L12 AlPt3 by PBEsol -> lowest optical phonon at the zone centre (negative if imaginary) 103.5 cm⁻¹
Pd3TeS3Se2 (P3m1), on the lattice of Pt3TeS3Se2 by r2SCAN+D3(BJ) -> lowest optical phonon at the zone centre (negative if imaginary) 24.71 cm⁻¹